LAK + Boltzmann transport with a constant mean free path predicts that Os₂LuSi₂ (I4/mmm, No. 139) (r²SCAN geometry) (remark: the same calculation in r2SCAN missed its lab check) has an ordinary weak-field Hall coefficient at 295 K (negative if electron-like) (field along a) of 1.72 ×10⁻¹⁰ m³/C, an ordinary weak-field Hall coefficient at 295 K (negative if electron-like) (field along c) of 2.50 ×10⁻¹⁰ m³/C and an ordinary weak-field Hall coefficient at 295 K (negative if electron-like) (averaged over directions) of 1.98 ×10⁻¹⁰ m³/C.